1. trigonal Bi₂CoO₆ (space group P321): DFT-r2SCAN mass density 8.55 g/cm^3, decomposition energy (negative if stable) 24 meV/atom, cohesive energy 4.01 eV atom⁻¹, electronic DOS g(EF) 0.40 per eV per atom
2. hexagonal Na₃Ba₃Au₂ (space group P6̄2m): DFT-r2SCAN mass density 4.86 g/cm^3, decomposition energy (negative if stable) 26 meV/atom, cohesive energy 2.42 eV atom⁻¹, electronic DOS g(EF) 0.52 per eV per atom
3. zircon-type SmVO₄: DFT-r2SCAN mass density 5.23 g/cm^3, decomposition energy (negative if stable) -234 meV/atom
4. monoclinic HfSe₂Br₂ (space group C2/m): r2SCAN+rVV10 mass density 6.09 g/cm^3, decomposition energy (negative if stable) 16 meV/atom, cohesive energy 4.25 eV atom⁻¹
5. cubic Er₄Pd₃Cu (space group Im3̄m): DFT-r2SCAN mass density 10.73 g/cm^3, decomposition energy (negative if stable) 27 meV/atom, electronic DOS g(EF) 0.59 per eV per atom
6. rhombohedral Fe₄CoAl₂ (space group R3̄m): DFT-r2SCAN mass density 6.68 g/cm^3, decomposition energy (negative if stable) 54 meV/atom, cohesive energy 4.58 eV atom⁻¹, electronic DOS g(EF) 0.53 per eV per atom
7. monoclinic AlTaO₄ (space group C2/m): DFT-r2SCAN mass density 6.41 g/cm^3, decomposition energy (negative if stable) 7 meV/atom, cohesive energy 7.02 eV atom⁻¹ [observed: AlTaO4 (alumotantite, Pbcn): density = 7.47 g/cm³]
8. Sr3RhSn3 (space group C2/m): DFT-r2SCAN mass density 5.64 g/cm^3, decomposition energy (negative if stable) 29 meV/atom, cohesive energy 3.67 eV atom⁻¹, electronic DOS g(EF) 0.52 per eV per atom
9. trigonal La₂Ga₆Al (space group P3̄m1): revTPSS mass density 6.67 g/cm^3, electronic DOS g(EF) 0.30 per eV per atom
10. triclinic Zn₈Ti₆GeOsN₁₆ (space group P1), no spin: r2SCANh mass density 5.65 g/cm^3
11. orthorhombic NaScTiO₄ (space group Pmc2₁): r2SCAN+rVV10 mass density 3.93 g/cm^3, decomposition energy (negative if stable) 5 meV/atom, cohesive energy 6.38 eV atom⁻¹
12. tetragonal Tb₂Pd₅Ge₂ (space group P4/mmm): DFT-r2SCAN mass density 10.38 g/cm^3, decomposition energy (negative if stable) 6 meV/atom, electronic DOS g(EF) 0.31 per eV per atom
13. Ta5S8 (space group C2/m): r2SCAN+rVV10 mass density 8.26 g/cm^3, decomposition energy (negative if stable) 35 meV/atom, cohesive energy 6.32 eV atom⁻¹, electronic DOS g(EF) 0.19 per eV per atom
14. triclinic Ni₇RhSi₈ (space group P1̄): DFT-r2SCAN mass density 6.28 g/cm^3, decomposition energy (negative if stable) 2 meV/atom, cohesive energy 5.23 eV atom⁻¹, electronic DOS g(EF) 0.25 per eV per atom
15. orthorhombic Li₂GeTe₃ (space group Cmc2₁): r2SCAN+rVV10 mass density 4.30 g/cm^3, decomposition energy (negative if stable) 39 meV/atom, cohesive energy 3.04 eV atom⁻¹
16. BiIn2Te4 (space group I4/m): r2SCAN+rVV10 mass density 6.30 g/cm^3, decomposition energy (negative if stable) 78 meV/atom, cohesive energy 2.85 eV atom⁻¹